Relaxed structures from a DFT study of an adlayer of atomic O on Si/Ti-terminated Ti5Si3(0001)

They can include metastable forms and reference structures, such as a clean host or a free molecule. Learned potentials proposed many of the starting structures, and made any amorphous part.

A slab (O12Si36Ti54, net moment 0.9 μB), relaxed in rev-vdW-DF2 with the first 48 atoms held:
102
Lattice="12.894 0 0 -6.447 11.1665 0 0 0 22.5" pbc="T T F"
Si 6.447 0.807 6
Si 2.525 1.458 6
Si 10.369 1.458 6
Ti 0 1.858 6
Ti 4.838 2.793 6
Ti 8.056 2.793 6
Si 0 4.529 6
Si 3.922 5.18 6
Si 8.972 5.18 6
Ti 6.447 5.58 6
Ti -1.609 6.515 6
Ti 1.609 6.515 6
Si 6.447 8.251 6
Si -2.525 8.902 6
Si 2.525 8.902 6
Ti 0 9.303 6
Ti -4.838 10.237 6
Ti 4.838 10.237 6
Ti 4.298 0 7.276
Ti 8.596 0 7.276
Ti -2.149 3.722 7.276
Ti 2.149 3.722 7.276
Ti -4.298 7.444 7.276
Ti 4.298 7.444 7.276
Ti 1.609 0.929 8.552
Ti 11.285 0.929 8.552
Ti 6.447 1.864 8.552
Si 3.922 2.264 8.552
Si 8.972 2.264 8.552
Si 0 2.915 8.552
Ti 4.838 4.651 8.552
Ti 8.056 4.651 8.552
Ti 0 5.586 8.552
Si -2.525 5.987 8.552
Si 2.525 5.987 8.552
Si 6.447 6.637 8.552
Ti -1.609 8.373 8.552
Ti 1.609 8.373 8.552
Ti 6.447 9.308 8.552
Si -3.922 9.709 8.552
Si 3.922 9.709 8.552
Si 0 10.36 8.552
Ti 4.298 0 9.829
Ti 8.596 0 9.829
Ti -2.149 3.722 9.829
Ti 2.149 3.722 9.829
Ti -4.298 7.444 9.829
Ti 4.298 7.444 9.829
Si 6.436 0.726 11.067
Si 2.635 1.481 11.104
Si 10.31 1.508 11.097
Ti 0.021 1.806 11.113
Ti 4.909 2.833 11.072
Ti 7.998 2.821 11.057
Si -0.015 4.463 11.077
Si 3.843 5.232 11.105
Si 9.047 5.209 11.087
Ti 6.442 5.516 11.074
Ti 1.552 6.544 11.091
Ti -1.553 6.561 11.056
Si 6.413 8.165 11.086
Si 2.605 8.93 11.086
Si -2.583 8.974 11.083
Ti 0.006 9.247 11.059
Ti -4.894 10.275 11.068
Ti 4.873 10.267 11.078
O 0.049 0.004 12.289
O 6.452 3.691 12.295
O -0.003 7.432 12.266
Ti 2.096 3.69 12.376
Ti -4.32 7.522 12.384
Ti 2.113 11.156 12.417
Ti 4.374 0.023 12.613
Ti -2.083 3.73 12.581
Ti 4.208 7.401 12.707
Ti -1.518 8.248 13.446
Ti 1.529 8.304 13.428
Ti 1.61 0.793 13.528
Ti 11.431 0.865 13.472
Ti 4.923 4.616 13.495
Ti 7.943 4.554 13.491
Ti -0.134 5.721 13.537
Si -2.791 5.982 13.544
Ti 6.544 9.413 13.466
Ti 6.491 1.872 13.552
Si 9.104 2.172 13.579
Si 3.783 2.328 13.57
Si 6.534 6.783 13.586
Si -3.748 9.619 13.646
Si 0.171 2.932 13.71
Si 2.333 5.769 13.692
Si 3.984 9.829 13.724
Si 0.125 10.274 13.785
O -0.892 4.073 14.299
O 3.894 6.037 14.289
O 3.209 8.444 14.315
O 5.596 0.39 14.365
O -0.029 1.528 14.649
O 7.814 2.842 14.606
O 6.464 5.349 14.584
O -1.56 6.667 14.606
O -5.049 10.284 14.649

A slab (O15Si36Ti54, net moment 0.9 μB), relaxed in rev-vdW-DF2 with the first 48 atoms held:
105
Lattice="12.894 0 0 -6.447 11.1665 0 0 0 22.5" pbc="T T F"
Si 6.447 0.807 6
Si 2.525 1.458 6
Si 10.369 1.458 6
Ti 0 1.858 6
Ti 4.838 2.793 6
Ti 8.056 2.793 6
Si 0 4.529 6
Si 3.922 5.18 6
Si 8.972 5.18 6
Ti 6.447 5.58 6
Ti -1.609 6.515 6
Ti 1.609 6.515 6
Si 6.447 8.251 6
Si -2.525 8.902 6
Si 2.525 8.902 6
Ti 0 9.303 6
Ti -4.838 10.237 6
Ti 4.838 10.237 6
Ti 4.298 0 7.276
Ti 8.596 0 7.276
Ti -2.149 3.722 7.276
Ti 2.149 3.722 7.276
Ti -4.298 7.444 7.276
Ti 4.298 7.444 7.276
Ti 1.609 0.929 8.552
Ti 11.285 0.929 8.552
Ti 6.447 1.864 8.552
Si 3.922 2.264 8.552
Si 8.972 2.264 8.552
Si 0 2.915 8.552
Ti 4.838 4.651 8.552
Ti 8.056 4.651 8.552
Ti 0 5.586 8.552
Si -2.525 5.987 8.552
Si 2.525 5.987 8.552
Si 6.447 6.637 8.552
Ti -1.609 8.373 8.552
Ti 1.609 8.373 8.552
Ti 6.447 9.308 8.552
Si -3.922 9.709 8.552
Si 3.922 9.709 8.552
Si 0 10.36 8.552
Ti 4.298 0 9.829
Ti 8.596 0 9.829
Ti -2.149 3.722 9.829
Ti 2.149 3.722 9.829
Ti -4.298 7.444 9.829
Ti 4.298 7.444 9.829
Ti 0.01 9.247 11.044
Si 6.439 0.721 11.069
Si 2.607 1.46 11.071
Si 10.314 1.526 11.105
Ti 0.009 1.819 11.127
Ti 4.898 2.816 11.085
Ti 7.99 2.824 11.071
Si -0.026 4.462 11.099
Si 3.853 5.236 11.088
Si 9.037 5.205 11.097
Ti 6.435 5.507 11.078
Ti 1.544 6.535 11.084
Ti -1.576 6.55 11.11
Si 6.411 8.16 11.093
Si 2.599 8.914 11.066
Si -2.576 8.967 11.072
Ti -4.899 10.25 11.075
Ti 4.875 10.264 11.118
O 0.009 7.455 12.248
Ti 2.143 3.691 12.34
O 6.427 3.697 12.319
O -6.416 11.165 12.295
Ti -4.297 7.49 12.366
Ti 2.14 11.123 12.377
Ti 4.355 0.014 12.575
Ti -2.142 3.801 12.694
Ti 4.208 7.407 12.675
Ti -1.442 8.339 13.43
Ti 1.528 8.301 13.421
Ti 1.573 0.771 13.518
Ti 11.456 0.908 13.501
Si 9.075 2.076 13.545
Si 6.525 6.817 13.549
Ti 6.506 9.444 13.512
Ti 6.449 1.883 13.562
Si 3.723 2.267 13.568
Ti 4.863 4.587 13.553
Ti 7.911 4.582 13.559
Ti -0.092 5.809 13.56
Si -3.751 9.597 13.616
Si 0.191 2.962 13.651
Si 2.365 5.729 13.683
Si 3.844 9.816 13.663
Si 0.175 10.341 13.712
Si -2.816 6.209 13.769
O 5.529 0.355 14.292
O -0.78 4.146 14.285
O 9.695 4.67 14.285
O 3.913 6.062 14.288
O 3.232 8.407 14.3
O 7.866 2.805 14.569
O 4.963 2.917 14.587
O 6.474 5.405 14.578
O 0.041 1.61 14.654
O -1.493 6.768 14.681
O -4.957 10.295 14.662
O 5.098 10.339 14.658

A slab (O15Si36Ti54, net moment 1.1 μB), relaxed in rev-vdW-DF2 with the first 48 atoms held:
105
Lattice="12.894 0 0 -6.447 11.1665 0 0 0 22.5" pbc="T T F"
Si 6.447 0.807 6
Si 2.525 1.458 6
Si 10.369 1.458 6
Ti 0 1.858 6
Ti 4.838 2.793 6
Ti 8.056 2.793 6
Si 0 4.529 6
Si 3.922 5.18 6
Si 8.972 5.18 6
Ti 6.447 5.58 6
Ti -1.609 6.515 6
Ti 1.609 6.515 6
Si 6.447 8.251 6
Si -2.525 8.902 6
Si 2.525 8.902 6
Ti 0 9.303 6
Ti -4.838 10.237 6
Ti 4.838 10.237 6
Ti 4.298 0 7.276
Ti 8.596 0 7.276
Ti -2.149 3.722 7.276
Ti 2.149 3.722 7.276
Ti -4.298 7.444 7.276
Ti 4.298 7.444 7.276
Ti 1.609 0.929 8.552
Ti 11.285 0.929 8.552
Ti 6.447 1.864 8.552
Si 3.922 2.264 8.552
Si 8.972 2.264 8.552
Si 0 2.915 8.552
Ti 4.838 4.651 8.552
Ti 8.056 4.651 8.552
Ti 0 5.586 8.552
Si -2.525 5.987 8.552
Si 2.525 5.987 8.552
Si 6.447 6.637 8.552
Ti -1.609 8.373 8.552
Ti 1.609 8.373 8.552
Ti 6.447 9.308 8.552
Si -3.922 9.709 8.552
Si 3.922 9.709 8.552
Si 0 10.36 8.552
Ti 4.298 0 9.829
Ti 8.596 0 9.829
Ti -2.149 3.722 9.829
Ti 2.149 3.722 9.829
Ti -4.298 7.444 9.829
Ti 4.298 7.444 9.829
Ti 4.912 2.825 11.037
Si 6.429 0.727 11.065
Si 2.638 1.499 11.098
Si 10.33 1.511 11.069
Ti 0.029 1.821 11.1
Ti 8.018 2.825 11.078
Si -0.024 4.461 11.105
Si 3.866 5.205 11.089
Si 9.036 5.219 11.071
Ti 6.45 5.511 11.062
Ti 1.566 6.535 11.141
Ti -1.572 6.559 11.109
Si 6.438 8.17 11.075
Si 2.61 8.92 11.085
Si -2.576 8.961 11.076
Ti 0.004 9.229 11.098
Ti -4.864 10.262 11.07
Ti 4.904 10.276 11.101
O 0.006 0.011 12.268
O 6.483 3.71 12.283
O -0.024 7.463 12.333
Ti -4.26 7.483 12.388
Ti 2.159 11.152 12.355
Ti 2.104 3.685 12.494
Ti 10.689 3.768 12.549
Ti -2.134 11.124 12.58
Ti 4.319 7.441 12.654
Ti 1.467 0.897 13.456
Ti 11.402 0.895 13.482
Ti 6.479 1.946 13.457
Si 9.074 2.074 13.543
Ti 4.961 4.558 13.458
Ti 6.414 9.446 13.466
Si 3.872 2.224 13.614
Ti 7.981 4.564 13.561
Ti -0.082 5.699 13.552
Si 2.542 5.857 13.582
Si 6.581 6.783 13.58
Ti -1.545 8.449 13.587
Ti 1.523 8.371 13.557
Si 3.805 9.848 13.634
Si 0.14 10.539 13.607
Si -0.148 3.019 13.672
Si -2.708 6.129 13.667
Si -4.034 9.638 13.711
O 0.974 4.135 14.224
O 4.048 6.062 14.242
O 9.79 4.606 14.262
O 3.314 8.399 14.267
O -2.461 9.961 14.306
O 0.118 1.629 14.645
O 7.855 2.761 14.589
O 6.494 5.339 14.566
O 1.411 6.598 14.571
O -1.415 6.678 14.628
O 0.051 9.136 14.632
O 5.106 10.347 14.633

A slab (O15Si36Ti54, net moment 0.9 μB), relaxed in rev-vdW-DF2 with the first 48 atoms held:
105
Lattice="12.894 0 0 -6.447 11.1665 0 0 0 22.5" pbc="T T F"
Si 6.447 0.807 6
Si 2.525 1.458 6
Si 10.369 1.458 6
Ti 0 1.858 6
Ti 4.838 2.793 6
Ti 8.056 2.793 6
Si 0 4.529 6
Si 3.922 5.18 6
Si 8.972 5.18 6
Ti 6.447 5.58 6
Ti -1.609 6.515 6
Ti 1.609 6.515 6
Si 6.447 8.251 6
Si -2.525 8.902 6
Si 2.525 8.902 6
Ti 0 9.303 6
Ti -4.838 10.237 6
Ti 4.838 10.237 6
Ti 4.298 0 7.276
Ti 8.596 0 7.276
Ti -2.149 3.722 7.276
Ti 2.149 3.722 7.276
Ti -4.298 7.444 7.276
Ti 4.298 7.444 7.276
Ti 1.609 0.929 8.552
Ti 11.285 0.929 8.552
Ti 6.447 1.864 8.552
Si 3.922 2.264 8.552
Si 8.972 2.264 8.552
Si 0 2.915 8.552
Ti 4.838 4.651 8.552
Ti 8.056 4.651 8.552
Ti 0 5.586 8.552
Si -2.525 5.987 8.552
Si 2.525 5.987 8.552
Si 6.447 6.637 8.552
Ti -1.609 8.373 8.552
Ti 1.609 8.373 8.552
Ti 6.447 9.308 8.552
Si -3.922 9.709 8.552
Si 3.922 9.709 8.552
Si 0 10.36 8.552
Ti 4.298 0 9.829
Ti 8.596 0 9.829
Ti -2.149 3.722 9.829
Ti 2.149 3.722 9.829
Ti -4.298 7.444 9.829
Ti 4.298 7.444 9.829
Si 6.439 0.72 11.104
Si 2.609 1.468 11.106
Si 10.31 1.535 11.091
Ti 0.005 1.816 11.119
Ti 4.894 2.824 11.082
Ti 7.99 2.828 11.069
Si -0.021 4.459 11.092
Si 3.85 5.228 11.063
Si 9.038 5.199 11.083
Ti 6.429 5.51 11.078
Ti 1.549 6.541 11.063
Ti -1.567 6.55 11.113
Si 6.413 8.175 11.076
Si 2.604 8.92 11.06
Si -2.561 8.967 11.084
Ti 0.019 9.256 11.078
Ti -4.873 10.243 11.132
Ti 4.884 10.28 11.07
O -0.005 7.438 12.25
O 6.416 3.733 12.315
Ti -4.289 7.466 12.339
O 6.436 11.137 12.295
Ti 2.143 3.742 12.381
Ti 2.204 11.145 12.367
Ti 4.265 7.392 12.567
Ti -2.151 3.818 12.674
Ti -2.101 11.133 12.688
Ti 1.505 8.307 13.382
Ti 1.511 0.781 13.507
Ti 11.379 0.809 13.507
Ti 6.463 1.953 13.541
Ti 7.917 4.605 13.55
Ti -0.067 5.77 13.537
Si 6.542 6.81 13.529
Ti -1.388 8.37 13.525
Ti 6.331 9.412 13.509
Si 9.083 2.093 13.558
Si 3.717 2.264 13.574
Si 0.148 2.933 13.638
Ti 4.827 4.638 13.573
Si 3.757 9.616 13.616
Si 2.391 5.851 13.704
Si -2.789 6.217 13.745
Si -3.965 9.496 13.677
Si 0.298 10.404 13.719
O 5.667 0.406 14.301
O -0.797 4.132 14.271
O 9.697 4.689 14.277
O 3.96 6.211 14.285
O -2.435 9.781 14.286
O -0.034 1.587 14.641
O 7.874 2.834 14.576
O 4.962 2.951 14.573
O 6.473 5.424 14.578
O -1.454 6.749 14.668
O -5.061 10.312 14.664
O 4.963 10.321 14.659

A slab (O15Si36Ti54, net moment 0.9 μB), relaxed in rev-vdW-DF2 with the first 48 atoms held:
105
Lattice="12.894 0 0 -6.447 11.1665 0 0 0 22.5" pbc="T T F"
Si 6.447 0.807 6
Si 2.525 1.458 6
Si 10.369 1.458 6
Ti 0 1.858 6
Ti 4.838 2.793 6
Ti 8.056 2.793 6
Si 0 4.529 6
Si 3.922 5.18 6
Si 8.972 5.18 6
Ti 6.447 5.58 6
Ti -1.609 6.515 6
Ti 1.609 6.515 6
Si 6.447 8.251 6
Si -2.525 8.902 6
Si 2.525 8.902 6
Ti 0 9.303 6
Ti -4.838 10.237 6
Ti 4.838 10.237 6
Ti 4.298 0 7.276
Ti 8.596 0 7.276
Ti -2.149 3.722 7.276
Ti 2.149 3.722 7.276
Ti -4.298 7.444 7.276
Ti 4.298 7.444 7.276
Ti 1.609 0.929 8.552
Ti 11.285 0.929 8.552
Ti 6.447 1.864 8.552
Si 3.922 2.264 8.552
Si 8.972 2.264 8.552
Si 0 2.915 8.552
Ti 4.838 4.651 8.552
Ti 8.056 4.651 8.552
Ti 0 5.586 8.552
Si -2.525 5.987 8.552
Si 2.525 5.987 8.552
Si 6.447 6.637 8.552
Ti -1.609 8.373 8.552
Ti 1.609 8.373 8.552
Ti 6.447 9.308 8.552
Si -3.922 9.709 8.552
Si 3.922 9.709 8.552
Si 0 10.36 8.552
Ti 4.298 0 9.829
Ti 8.596 0 9.829
Ti -2.149 3.722 9.829
Ti 2.149 3.722 9.829
Ti -4.298 7.444 9.829
Ti 4.298 7.444 9.829
Si 6.44 0.724 11.107
Si 2.609 1.494 11.129
Si 10.317 1.504 11.072
Ti 0.009 1.813 11.115
Ti 4.902 2.826 11.083
Ti 8.003 2.831 11.083
Si -0.027 4.458 11.082
Si 3.829 5.219 11.109
Si 9.028 5.211 11.055
Ti 6.424 5.506 11.082
Ti 1.533 6.548 11.052
Ti -1.566 6.553 11.095
Si 6.443 8.18 11.06
Si 2.607 8.919 11.053
Si -2.563 8.969 11.086
Ti 0.018 9.259 11.093
Ti -4.865 10.254 11.128
Ti 4.899 10.274 11.073
O -0.022 7.425 12.241
O 6.442 3.737 12.323
O 6.407 11.145 12.299
Ti -4.242 7.443 12.362
Ti 2.208 11.121 12.377
Ti 2.042 3.761 12.517
Ti 10.674 3.762 12.519
Ti 4.367 7.434 12.524
Ti -2.092 11.133 12.681
Ti 1.491 8.301 13.366
Ti 1.437 0.809 13.509
Ti 11.303 0.762 13.521
Ti 6.452 1.962 13.547
Si 9.052 2.071 13.545
Si 2.555 6.012 13.549
Si 6.594 6.796 13.546
Ti -1.411 8.333 13.54
Ti 6.339 9.41 13.514
Si 3.689 2.256 13.572
Ti 4.861 4.638 13.578
Ti 7.982 4.594 13.559
Ti -0.007 5.738 13.565
Si 3.757 9.593 13.632
Si -0.174 2.943 13.661
Si -2.702 6.116 13.679
Si -3.965 9.524 13.664
Si 0.289 10.386 13.735
O 9.833 4.576 14.234
O 5.667 0.403 14.298
O 0.829 4.142 14.283
O 4.08 6.258 14.269
O -2.428 9.777 14.277
O 7.885 2.826 14.59
O 4.952 2.946 14.566
O 6.519 5.408 14.58
O -0.026 1.586 14.652
O -1.386 6.634 14.652
O -5.057 10.322 14.667
O 4.969 10.306 14.675

A slab (O18Si36Ti54, net moment 0.9 μB), relaxed in rev-vdW-DF2 with the first 48 atoms held:
108
Lattice="12.894 0 0 -6.447 11.1665 0 0 0 22.5" pbc="T T F"
Si 6.447 0.807 6
Si 2.525 1.458 6
Si 10.369 1.458 6
Ti 0 1.858 6
Ti 4.838 2.793 6
Ti 8.056 2.793 6
Si 0 4.529 6
Si 3.922 5.18 6
Si 8.972 5.18 6
Ti 6.447 5.58 6
Ti -1.609 6.515 6
Ti 1.609 6.515 6
Si 6.447 8.251 6
Si -2.525 8.902 6
Si 2.525 8.902 6
Ti 0 9.303 6
Ti -4.838 10.237 6
Ti 4.838 10.237 6
Ti 4.298 0 7.276
Ti 8.596 0 7.276
Ti -2.149 3.722 7.276
Ti 2.149 3.722 7.276
Ti -4.298 7.444 7.276
Ti 4.298 7.444 7.276
Ti 1.609 0.929 8.552
Ti 11.285 0.929 8.552
Ti 6.447 1.864 8.552
Si 3.922 2.264 8.552
Si 8.972 2.264 8.552
Si 0 2.915 8.552
Ti 4.838 4.651 8.552
Ti 8.056 4.651 8.552
Ti 0 5.586 8.552
Si -2.525 5.987 8.552
Si 2.525 5.987 8.552
Si 6.447 6.637 8.552
Ti -1.609 8.373 8.552
Ti 1.609 8.373 8.552
Ti 6.447 9.308 8.552
Si -3.922 9.709 8.552
Si 3.922 9.709 8.552
Si 0 10.36 8.552
Ti 4.298 0 9.829
Ti 8.596 0 9.829
Ti -2.149 3.722 9.829
Ti 2.149 3.722 9.829
Ti -4.298 7.444 9.829
Ti 4.298 7.444 9.829
Ti 1.534 6.552 11.032
Si 6.413 0.722 11.075
Si 2.616 1.484 11.092
Si 10.33 1.505 11.059
Ti 0.019 1.811 11.104
Ti 4.895 2.834 11.084
Ti 8.01 2.812 11.068
Si -0.018 4.46 11.081
Si 3.847 5.238 11.132
Si 9.036 5.194 11.061
Ti 6.44 5.534 11.142
Ti -1.57 6.547 11.078
Si 6.431 8.186 11.098
Si 2.613 8.911 11.053
Si -2.571 8.956 11.075
Ti 0.002 9.236 11.052
Ti -4.877 10.264 11.124
Ti 4.88 10.268 11.127
O 0.004 0.03 12.306
O 6.48 3.739 12.295
Ti -4.256 7.41 12.343
O 0.002 7.445 12.267
Ti 2.142 11.113 12.31
Ti 2.084 3.681 12.424
Ti -2.149 3.758 12.515
Ti 4.368 7.491 12.716
Ti -2.213 11.12 12.659
Si 2.504 5.925 13.363
Ti 11.374 0.93 13.488
Ti 6.484 1.995 13.459
Si 9.085 2.038 13.492
Ti -0.018 5.676 13.53
Ti -1.425 8.37 13.527
Ti 1.507 8.408 13.46
Ti 1.509 0.866 13.564
Si 3.799 2.388 13.622
Ti 8.064 4.454 13.578
Ti 4.951 4.646 13.566
Ti 6.318 9.482 13.569
Si 0.1 10.577 13.564
Si -0.072 2.993 13.661
Si -2.679 6.125 13.666
Si 6.744 6.685 13.681
Si -4.011 9.414 13.713
Si 3.714 9.883 13.693
O 3.313 0.926 14.25
O 9.9 4.579 14.236
O 0.928 4.184 14.323
O 3.901 6.026 14.285
O 5.72 7.838 14.309
O 3.194 8.417 14.309
O -2.478 9.753 14.28
O 7.969 2.74 14.611
O 5.101 2.89 14.603
O 6.577 5.284 14.626
O -1.332 6.623 14.613
O 0.11 9.146 14.592
O 0.029 1.62 14.654
O -5.106 10.289 14.66
O 4.951 10.455 14.692

A slab (O18Si36Ti54, net moment 0.9 μB), relaxed in rev-vdW-DF2 with the first 48 atoms held:
108
Lattice="12.894 0 0 -6.447 11.1665 0 0 0 22.5" pbc="T T F"
Si 6.447 0.807 6
Si 2.525 1.458 6
Si 10.369 1.458 6
Ti 0 1.858 6
Ti 4.838 2.793 6
Ti 8.056 2.793 6
Si 0 4.529 6
Si 3.922 5.18 6
Si 8.972 5.18 6
Ti 6.447 5.58 6
Ti -1.609 6.515 6
Ti 1.609 6.515 6
Si 6.447 8.251 6
Si -2.525 8.902 6
Si 2.525 8.902 6
Ti 0 9.303 6
Ti -4.838 10.237 6
Ti 4.838 10.237 6
Ti 4.298 0 7.276
Ti 8.596 0 7.276
Ti -2.149 3.722 7.276
Ti 2.149 3.722 7.276
Ti -4.298 7.444 7.276
Ti 4.298 7.444 7.276
Ti 1.609 0.929 8.552
Ti 11.285 0.929 8.552
Ti 6.447 1.864 8.552
Si 3.922 2.264 8.552
Si 8.972 2.264 8.552
Si 0 2.915 8.552
Ti 4.838 4.651 8.552
Ti 8.056 4.651 8.552
Ti 0 5.586 8.552
Si -2.525 5.987 8.552
Si 2.525 5.987 8.552
Si 6.447 6.637 8.552
Ti -1.609 8.373 8.552
Ti 1.609 8.373 8.552
Ti 6.447 9.308 8.552
Si -3.922 9.709 8.552
Si 3.922 9.709 8.552
Si 0 10.36 8.552
Ti 4.298 0 9.829
Ti 8.596 0 9.829
Ti -2.149 3.722 9.829
Ti 2.149 3.722 9.829
Ti -4.298 7.444 9.829
Ti 4.298 7.444 9.829
Si 0.01 4.474 11.028
Si 9.037 5.19 11.041
Ti 1.544 6.563 11.033
Si 6.407 0.727 11.084
Si 2.614 1.491 11.088
Si 10.328 1.492 11.055
Ti 0.019 1.819 11.115
Ti 4.9 2.845 11.09
Ti 7.999 2.797 11.072
Si 3.844 5.237 11.136
Ti 6.441 5.545 11.137
Ti -1.557 6.545 11.051
Si 6.436 8.186 11.104
Si -2.578 8.939 11.069
Si 2.603 8.941 11.102
Ti -0.009 9.251 11.089
Ti -4.871 10.271 11.129
Ti 4.894 10.271 11.111
O 0.019 0.044 12.307
O 6.472 3.704 12.294
O -0.047 7.408 12.281
Ti 8.545 0.06 12.44
Ti 2.06 3.67 12.435
Ti -2.042 3.757 12.394
Ti -4.24 7.394 12.361
Ti -2.244 11.12 12.624
Ti 4.355 7.484 12.713
Si 2.492 5.902 13.366
Ti 11.368 0.913 13.482
Si 9.22 2.266 13.503
Ti 8.038 4.503 13.455
Ti -0.077 5.615 13.523
Ti -1.605 8.182 13.529
Ti 1.461 8.3 13.479
Ti 1.512 0.862 13.581
Ti 6.537 1.972 13.57
Si 3.815 2.386 13.601
Ti 4.994 4.665 13.579
Si -2.667 5.865 13.584
Ti 6.317 9.482 13.562
Si 3.716 9.862 13.648
Si -0.084 10.431 13.571
Si -0.087 2.977 13.713
Si 6.738 6.702 13.707
Si -4.006 9.412 13.706
O 7.468 0.365 14.186
O 3.325 0.924 14.238
O 0.928 4.168 14.339
O 3.9 6.022 14.274
O 5.698 7.849 14.313
O 3.161 8.421 14.297
O -2.466 9.729 14.275
O 5.119 2.891 14.591
O 8.038 2.873 14.609
O -1.394 6.544 14.627
O 0.046 9.058 14.558
O 0.02 1.597 14.681
O 6.575 5.309 14.655
O -5.106 10.271 14.662
O 4.947 10.439 14.667

A slab (O18Si36Ti54, net moment 0.9 μB), relaxed in rev-vdW-DF2 with the first 48 atoms held:
108
Lattice="12.894 0 0 -6.447 11.1665 0 0 0 22.5" pbc="T T F"
Si 6.447 0.807 6
Si 2.525 1.458 6
Si 10.369 1.458 6
Ti 0 1.858 6
Ti 4.838 2.793 6
Ti 8.056 2.793 6
Si 0 4.529 6
Si 3.922 5.18 6
Si 8.972 5.18 6
Ti 6.447 5.58 6
Ti -1.609 6.515 6
Ti 1.609 6.515 6
Si 6.447 8.251 6
Si -2.525 8.902 6
Si 2.525 8.902 6
Ti 0 9.303 6
Ti -4.838 10.237 6
Ti 4.838 10.237 6
Ti 4.298 0 7.276
Ti 8.596 0 7.276
Ti -2.149 3.722 7.276
Ti 2.149 3.722 7.276
Ti -4.298 7.444 7.276
Ti 4.298 7.444 7.276
Ti 1.609 0.929 8.552
Ti 11.285 0.929 8.552
Ti 6.447 1.864 8.552
Si 3.922 2.264 8.552
Si 8.972 2.264 8.552
Si 0 2.915 8.552
Ti 4.838 4.651 8.552
Ti 8.056 4.651 8.552
Ti 0 5.586 8.552
Si -2.525 5.987 8.552
Si 2.525 5.987 8.552
Si 6.447 6.637 8.552
Ti -1.609 8.373 8.552
Ti 1.609 8.373 8.552
Ti 6.447 9.308 8.552
Si -3.922 9.709 8.552
Si 3.922 9.709 8.552
Si 0 10.36 8.552
Ti 4.298 0 9.829
Ti 8.596 0 9.829
Ti -2.149 3.722 9.829
Ti 2.149 3.722 9.829
Ti -4.298 7.444 9.829
Ti 4.298 7.444 9.829
Si 6.429 0.733 11.046
Ti 7.986 2.809 11.045
Si 2.611 1.501 11.084
Si 10.296 1.526 11.1
Ti 0.005 1.818 11.087
Ti 4.907 2.834 11.051
Si -0.01 4.462 11.078
Si 3.871 5.216 11.089
Si 9.017 5.193 11.054
Ti 6.44 5.527 11.117
Ti -1.57 6.541 11.102
Ti 1.573 6.53 11.138
Si 6.436 8.183 11.094
Si -2.571 8.943 11.06
Si 2.613 8.921 11.101
Ti 0.007 9.238 11.117
Ti -4.873 10.269 11.085
Ti 4.889 10.284 11.128
O 12.875 0.02 12.284
O 6.454 3.677 12.281
O -0.043 7.429 12.319
Ti 8.562 0.001 12.396
Ti -4.229 7.432 12.369
Ti 2.108 3.696 12.472
Ti -2.157 3.825 12.488
Ti -2.143 11.132 12.509
Ti 4.371 7.466 12.721
Si 9.142 2.148 13.4
Ti 1.448 0.88 13.465
Ti 11.369 0.945 13.481
Ti 6.407 1.884 13.512
Ti 4.952 4.505 13.538
Ti 8.046 4.454 13.503
Ti -0.074 5.68 13.546
Ti 1.515 8.29 13.532
Si 3.766 2.175 13.585
Si -0.131 3.036 13.641
Si 2.562 5.835 13.578
Ti -1.579 8.341 13.557
Ti 6.355 9.487 13.574
Si -3.967 9.561 13.623
Si 0.024 10.415 13.558
Si -2.701 6.086 13.716
Si 6.752 6.655 13.676
Si 3.723 9.882 13.667
O 0.985 4.139 14.218
O -2.44 9.95 14.225
O 7.396 0.449 14.283
O 9.781 4.596 14.336
O 4.067 6.019 14.254
O 5.774 7.845 14.299
O 3.27 8.41 14.279
O 0.028 1.678 14.636
O 5.109 2.824 14.601
O 6.615 5.24 14.605
O 1.431 6.568 14.58
O 0.028 9.084 14.591
O -5.051 10.398 14.628
O -1.398 6.646 14.654
O 4.977 10.467 14.658
